Computed values

compound  space group  system  functional  result
ScHf2Zn9  No. 12  (100) face, film thickness 4.2 Å  HSE06  electronic density of states near the Fermi level (within about 0.2 eV) 0.659 states/eV per atom
Sc4RhCu2Ga  No. 166  (10-10) face, film thickness 4.0 Å  BLYP  electronic density of states near the Fermi level (within about 0.2 eV) 1.044 states/eV per atom
PrGeSi  No. 74  -  HISS  electronic density of states near the Fermi level (within about 0.2 eV) 0.328 states/eV per atom; spin polarization ratio near the Fermi energy 4.53 %; maximum local spin moment 1.993 Bohr magnetons
MgPtPd4  Cmmm  (010) surface, 17.4 Å film  PBEsol  electronic density of states near the Fermi level (within about 0.2 eV) 1.083 states/eV per atom